First-principles data

According to DFT (r2SCAN), tetragonal MgNiN [P4/mmm] has a minimum optical phonon frequency ω_min at the Γ point (imaginary modes negative) of 212.9 cm^-1.

At the GW (G0W0@r2SCAN) level, In6S2OSe6 [Imm2] shows a calculated lowest direct bandgap of 2.226 eV.

At the DFT (PBEsol) level, tetragonal Nb₂Mn₃Al [P4/mmm] (at the lattice parameters of V₂Mn₃Al) shows a DOS near EF (about ±0.2 eV) of 1.118 states/eV per atom, a spin polarization near EF of -44.36 % and a maximum site-projected spin moment of 0.490 μB.

According to r2SCAN-L, orthorhombic In₂GaBN₄ [Amm2] has a volume per atom of 11.9 Å³ per atom.

According to DFT (PBEsol), RbLiIrF6 [P312] has a Voigt–Reuss–Hill shear modulus of 10.11 GPa, a modulus of elasticity (Hill average) of 26.90 GPa, a C11 of 39.10 GPa, a C12 of 20.80 GPa, a C13 of 18.83 GPa and a C33 of 42.04 GPa.

At the DFT (r2SCAN) level, Sc5AsTe4 [Immm] shows an E_f of -1.37 eV atom⁻¹.

At the DFT (r2SCAN) level, trigonal Rh₅Pd [P3̄m1] shows a volume per atom of 14.0 Å³ per atom.

According to DFT (r2SCAN), Pb4SeS3 [Cmmm] has a cell parameter a of 8.522 Å, a unit cell dimension b of 12.05 Å, a lattice parameter c of 4.262 Å, a density of 7.616 g/cm3 and an average nearest-neighbor distance of 2.995 Å.

According to DFT (r2SCAN), orthorhombic SrCuInS₃ [Cmcm] (-0.5% strain applied along the [001] axis) has a calculated band gap of 0.85 eV.

At the DFT (PBEsol) level, orthorhombic Lu₂AlSi₂ [Immm] shows an E_f of -0.75 eV atom⁻¹.

At the PBEsol+DMFT level, rhombohedral CaRhCl₆ [R3̄] (sheared by +2.25% between the [0001] and [112̄0] axes) shows a max. long-lived d moment (PM state) of 0.533 μB, a maximum instantaneous local moment of a d shell of 1.371 μB and a ratio of the quasiparticle effective mass to the band mass of 1.548.

At the MACE-MPA-0 (machine-learned potential) level, orthorhombic Mo₄Ag₃ [Fmmm] shows a minimum optical phonon frequency ω_min at the Γ point (imaginary modes negative) of 29.05 cm^-1.

According to DFT (PBEsol), triclinic C₁₇Fe₅PdO₁₆ [P1̄] has a calculated lowest direct bandgap of 1.715 eV.

According to rev-vdW-DF2, Nb3TeBr7 [P3m1] (remark: doubtful) has a conduction-band effective mass of 1.76 m0.

At the hybrid DFT (HSE06) level, Cu4ZnHgGe2S2Se6 [Cm] (+1.5% biaxial strain in the (001) plane) shows a calculated lowest direct bandgap of 0.757 eV.

At the PBEsol+DMFT level, monoclinic RuCo₂Ni [Cm] (under an applied pressure of 8 GPa) shows a max. long-lived d moment (PM state) of 0.526 μB, a maximum instantaneous local moment of a d shell of 1.562 μB and a ratio of the quasiparticle effective mass to the band mass of 1.756.

According to SevenNet-l3i5 (machine-learned potential), hexagonal Hf₆NiBi₂ [P6̄2m] has a volume per atom of 21.6 Å³ per atom.

According to PET-OMat-S+D3(BJ) (machine-learned potential), Ag2SiSeTe2 [Cmc21] has a Voigt–Reuss–Hill shear modulus of 11.39 GPa, a modulus of elasticity (Hill average) of 31.38 GPa, a polycrystalline Poisson's ratio ν (Hill average) of 0.378, a polycrystalline P-wave velocity of 3.163 km/s, a polycrystalline shear wave velocity of 1.402 km/s and a Debye temperature ΘD from the average sound velocity of 155.9 K.

At the PET-OMat-S (machine-learned potential) level, rhombohedral CuInSn [R3̄m] shows a minimum optical phonon frequency ω_min at the Γ point (imaginary modes negative) of 26.66 cm^-1.

According to DFT (LDA), rhombohedral Ti₂Te₃ [R3̄] (ε_biax = +3% in the (101̄0) plane) has a DOS near EF (about ±0.2 eV) of 0.842 states/eV per atom.

At the hybrid DFT (HSE06) level, GeIn2Te4 [I-4] shows a calculated lowest direct bandgap of 1.680 eV and a mh* (harmonic average over directions) of 0.557 m0.

At the DFT (PBEsol) level, tetragonal V₂Pt₃Zn [P4/mmm] shows an E_f of -0.59 eV atom⁻¹.

According to v2-sregTM, rhombohedral Al₂HfVN₄ [R3m] has a calculated band gap of 0.00 eV.

At the MACE-MPA-0 (machine-learned potential) level, plattnerite (PbO₂) (ε_biax = -0.5% in the (110) plane) shows a strain energy of 0.685 meV atom⁻¹ and a mean biaxial stress (tension positive) of -1.506 GPa.

According to DFT (PBEsol), MgLaCo2Sb2 [P-3m1] has a bulk modulus of 98 GPa.

According to DFT (PBEsol), wurtz-stannite AgCd₂GaS₄ has a conduction-band effective mass of 0.12 m0.

According to WC, tetragonal VRh [P4/mmm] has a DOS near EF (about ±0.2 eV) of 1.103 states/eV per atom and an avg. Fermi velocity vF of 4.340 10⁵ m/s.

According to EAM (force field), trigonal Fe₃CoPdNi [P3m1] has a C44 of 52.31 GPa, a polycrystalline Poisson's ratio ν (Hill average) of 0.348, a polycrystalline P-wave velocity of 5.248 km/s, a polycrystalline shear wave velocity of 2.531 km/s and a Debye temperature ΘD from the average sound velocity of 369.7 K.

At the r2SCAN+D3(BJ) level, triclinic C₄H₆Cl₁₀Ge₄ [P1̄] shows a volume per atom of 19.4 Å³ per atom.

According to HSEsol+SOC, tetragonal AgInGa₅ [P4/mmm] (ε_biax = +1.2% in the (110) plane) has a calculated band gap of 0.00 eV.

At the DFT (PBEsol) level, tetragonal V₂WGe₂ [P4/mbm] shows a minimum optical phonon frequency ω_min at the Γ point (imaginary modes negative) of 70.95 cm^-1.

According to DFT (r2SCAN), rhombohedral FrCrS₂ [R3̄m] has a conduction-band effective mass of 0.49 m0.